[r2SCAN] orthorhombic ordered W₀.₅Mo₀.₅Si₂ (Imma), Mn at the W position, 25% Mn: density of states within about 0.4 eV of the Fermi level = 0.149 states/eV per atom
[r2SCAN] trigonal Al1 N2 Y1 (P3m1), (11-20) facet, 6.9 Å film: electron affinity = 1.64 eV